With DFT-r2SCAN, we obtain for interstitial H (charge +1) in amorphous indium gallium zinc oxide with an atomic ratio of In:Ga:Zn = 2:3:1 (remark: not checked against measurements; a learned potential made the glass; with the core hole its sign may differ; some sites aren't minima in HSE06; some sites include a lasting rearrangement of the glass) a scatter (1σ) of the initial-state O 1s binding-energy shift (among 34 sites, each averaged over the O other than a hydroxyl's within 4 Å of the defect, relative to the same atoms without it) of 0.07 eV.

With DFT-r2SCAN, we obtain for interstitial H (charge -1) in underdense amorphous InGaZnO4 of density 4.75 g/cm³ (remark: not checked against measurements; a learned potential made the glass; with the core hole its sign may differ; some sites aren't minima in HSE06; some sites include a lasting rearrangement of the glass; most sites probably have a lower form) a scatter (1σ) of the initial-state O 1s binding-energy shift (among 32 sites, each averaged over the O within 4 Å of the defect, relative to the same atoms without it) of 0.12 eV.

Calculations on an O vacancy holding one H (charge -1; with two electrons trapped on metals) in amorphous indium gallium zinc oxide with an atomic ratio of In:Ga:Zn = 1:3:6 with DFT-r2SCAN (remark: not checked against measurements; a learned potential made the glass; with the core hole its sign may differ; some sites may ionize in a larger cell; some sites aren't minima in HSE06; some sites include a lasting rearrangement of the glass; most sites are probably less stable than at charge +1) yield a scatter (1σ) of the initial-state O 1s binding-energy shift (among 31 sites, each averaged over the O within 4 Å of the defect, relative to the same atoms without it) of 0.09 eV.

Calculations on an O vacancy holding two H (charge +2) in amorphous In-Zn oxide (In:Zn = 1:3) with DFT-r2SCAN (remark: not checked against measurements; a learned potential made the glass; with the core hole its sign may differ) yield a scatter (1σ) of the initial-state O 1s binding-energy shift (among 7 sites, each averaged over the O other than a hydroxyl's within 4 Å of the defect, relative to the same atoms without it) of 0.05 eV.